With r2SCAN molecular dynamics, we obtain for one impact of a neutral 12 eV He atom on clean Si(100)-p(2×2) with buckled dimers (incident along the normal, aimed at a point 0.1 Å from the middle of the widest gap between the top atoms, on a line that passes 2.00 Å from Si 1.4 Å below the top and 0.10 Å from Si 2.7 Å below the top, slab at 0 K, depths below the host's highest atom, negative above it) (remark: one trajectory, not a mean) a kinetic energy of the projectile at t = 19.4 fs of 5.79 eV, a kinetic energy of the projectile at t = 23 fs of 7.30 eV, a kinetic energy of the projectile at t = 26.4 fs of 7.64 eV, a kinetic energy of the projectile at t = 29.8 fs of 7.73 eV, a kinetic energy of the projectile at t = 33.2 fs of 7.79 eV and a kinetic energy of the projectile at t = 36.5 fs of 7.84 eV.